{"formula": "InB3N4", "sg": "P-4m2", "xc": "GFN1-xTB (tight binding)", "elastic constant C33 [GPa]": 343.1, "elastic constant C44 [GPa]": 122.9, "Poisson's ratio (Hill average)": 0.238, "longitudinal speed of sound in a polycrystal [km/s]": 9.513, "transverse speed of sound in a polycrystal [km/s]": 5.574, "elastic Debye temperature [K]": 905.2}
{"formula": "Zn2Ge", "sg": "Fm-3m", "xc": "WC", "volume [Å³/atom]": 17.4}